ordered Sn0.0625Ge0.0625Si0.875 (P-42m, no. 111) by GFN1-xTB (tight binding) → bulk modulus 83 GPa
Al5N4As (I-4, no. 82) by PET-MAD-S 1.6+D3(BJ) (machine-learned potential) → bulk modulus 170 GPa
Al (Fm-3m) by GGA-PBE → bulk modulus 78 GPa [expt.: bulk modulus 72.2 GPa (fcc, 298 K)]
rock-salt YSb (Fm-3m) by GGA-PBEsol → bulk modulus 65 GPa [expt.: bulk modulus 66 GPa (NaCl type)]
PbFeO2 (P4/mmm, no. 123) by PET-OMat-S (machine-learned potential) → bulk modulus 101 GPa
Ge2PbC3 (P3m1) by MACE-MPA-0 (machine-learned potential) (remark: doubtful: it relaxed to a cell whose proportions differ from the given one's by over 8%) → bulk modulus 80 GPa
Ni6GaSn (P-6m2, no. 187) by SevenNet-l3i5 (machine-learned potential) → bulk modulus 173 GPa
K2TaBiO6 (Fm-3m, no. 225) by GGA-PBEsol → bulk modulus 152 GPa
RuCu (Pm-3m, no. 221), on the lattice of RuAl by LDA (remark: doubtful) → bulk modulus 191 GPa
Ni (Fm-3m) by GGA-PBEsol → bulk modulus 228 GPa [expt.: bulk modulus 190 GPa (polycrystal, 300 K)]
Cd3HgZnSe5 (Cm) by Stillinger-Weber (force field) → bulk modulus 56 GPa
ScLuF6 (P2/m) by GGA-PBE → bulk modulus 92 GPa
RuNi3GeSi3 (Pm, no. 6) by PET-OMat-S (machine-learned potential) → bulk modulus 170 GPa
KLiS (P63/mmc) by r²SCAN → bulk modulus 30 GPa
W7Re (C2/m, no. 12) by GFN1-xTB (tight binding) → bulk modulus 258 GPa
ordered Sn0.75Si0.25S2 (R-3m, no. 166) by PET-OMAD-S (machine-learned potential) → bulk modulus 46 GPa